Computed values

According to one-shot HSE06 on r2SCAN+rVV10 orbitals and geometries, a Pca2_1 Hf0.5Zr0.5O2 (101) slab in vacuum (4 cation layers) (polarization along the c axis, alternating Hf/Zr layers, OH⁻ added to the positive side and H⁺ to the negative side, 1 of each per 37 Å² surface cell) (remark: this method missed its lab check; sensitive to the arrangement of H; the k-mesh can miss a band edge) has a bulk-based ionization potential (IP) of the positive polar face of 6.94 eV and a depth of the bulk valence band maximum below the vacuum level of the negative polar face of 7.15 eV.
At the r2SCAN+rVV10 level, a free-standing (111) film of 5 cation layers cut from cubic (Fm-3m) ZrO2 (bare, held to its symmetry) (remark: the same calculation in HSE06 missed its lab check; keeps its phase only while its symmetry is held; the k-mesh can miss a band edge) shows an IE from the bulk valence band edge (two-face mean) of 7.19 eV.
At the r2SCAN+rVV10 level, a substrate-free film of 5 cation planes cleaved parallel to (111) from a rhombohedral HfO2 crystal (R3) (indexed on a 5.1 × 5.1 × 5.1 Å cell, at +1.5% biaxial strain, bare, faces named by its polarization as cut) (remark: not checked against measurements; the film left that phase as it relaxed, and what it became depends on the search; the k-mesh can miss a band edge) shows an ionization potential of the positively poled surface of 5.04 eV, an IP (P⁻ surface) of 7.14 eV, an electron affinity (positive polarization face) of 2.20 eV, an electron affinity χ of the negatively poled surface of 4.30 eV and a calculated band-gap energy (counting any surface states) of 2.84 eV.